DFT results

We ran DD-PBE0 on HSE06 geometries on a B_Si-Si_i pair in c-Si (charge 0, spin 1/2, about Cs symmetry, nucleus: Si with 4 Si at 2.32 to 2.35 Å, 6.67 Å from the atom with the most spin) (remark: this charge is never the stable one; the isotropic part lacks core polarization) and found that its ²⁹Si isotropic hyperfine coupling constant is -16.1 MHz and its anisotropic ²⁹Si hyperfine constant b (A∥ = a + 2b) is -1.76 MHz.